DFT results

Crystal	Case	Functional	Remark	Mean O-site energy relative to the most stable form identified, over all O sites, +1 charge state [eV]	Standard deviation of the O-site energies, all sites, +1 charge state [eV]
interstitial H in amorphous In-Ge oxide (In:Ge = 5:1)	155-atom sample no. 2	r²SCAN	a learned potential made the glass; not checked against measurements	1.15	0.48